Within r2SCAN, a Zr-for-Nb substitution (site 3 of 3) in CaNb₃O₈ (space group No. 1) (1 in every 9 substituted) is found to have a substitution energy of -3.0 eV.

Within HSE06, a Lu-for-Sc substitution in Sc₃RuGa₃Ge₂ (space group No. 157) (1 in every 9 substituted) is found to have a substitution energy of 0.1 eV.

Within PBEsol, a S-for-As substitution in Al₂PAs (space group No. 187) (1 in every 9 substituted) is found to have a substitution energy of -1.4 eV.

Within rVV10, a Ge-for-Bi substitution (site 2 of 2) in CuBi₄Te₇ (space group No. 164) (1 in every 12 substituted) is found to have a substitution energy of 0.5 eV.

Within r2SCAN, a Zn-for-Cu substitution in ZrCuSiP (space group No. 129) (1 in every 8 substituted) (remark: doubtful) is found to have a substitution energy of 0.6 eV.

Ge substituting for Al (next to 10 Al and 3 Co) in Co2Al5 (space group P63/mmc) (1 in 20) was studied in PBEsol, where its substitution energy equals 0.6 eV.

A Hg-for-In substitution in InSb-I (1 in every 16 substituted) was studied in TPSS (remark: doubtful: it includes the strain energy of another functional's geometry), where its substitution energy equals 0.7 eV.

Within mBEEF, Ga substituting for Si (6-fold site) in Ti2MoC2Si (space group P3m1) (1 in 8) (remark: doubtful: it includes the strain energy of another functional's geometry) is found to have a substitution energy of -0.2 eV.

Within HSE06, As substituting for Si in V5MnSi2 (space group P-4m2) (1 in 8) is found to have a substitution energy of -0.1 eV.

Within HSE06, an O-for-S substitution (next to 6 Sr) in Sr₄PbS₅ (space group No. 139) (1 in every 25 substituted) (remark: doubtful: it includes the strain energy of another functional's geometry) is found to have a substitution energy of 0.1 eV.

Within TM, a Sb-for-Ti substitution in TiSnS₂Se₂ (space group No. 44) (1 in every 6 substituted) (remark: doubtful: it includes the strain energy of another functional's geometry) is found to have a substitution energy of 2.8 eV.

Within PBEsol, a Co-for-Sn substitution in stannite Cu₂CdSnS₄ (space group No. 121) (1 in every 4 substituted) is found to have a substitution energy of 1.0 eV.

Within r2SCAN+rVV10, Te substituting for S (site 4 of 4) in K4PdP2S8 (space group P-1) (1 in 16) (remark: doubtful: it includes the strain energy of another functional's geometry) is found to have a substitution energy of 1.1 eV.

Within PBEsol, a Li-for-Mg substitution (site 1 of 2) in Mg₂PbMnO₆ (space group No. 146) (1 in every 8 substituted) is found to have a substitution energy of 3.0 eV.

Within r2SCAN, Ge substituting for Sb in InSbO3 (space group R3m) (1 in 7) is found to have a substitution energy of 1.2 eV.

A Zn-for-In substitution in Sc₃AuIn₂ (space group No. 123) (1 in every 8 substituted) was studied in r2SCAN+SOC (remark: doubtful: it includes the strain energy of another functional's geometry), where its substitution energy equals 0.3 eV.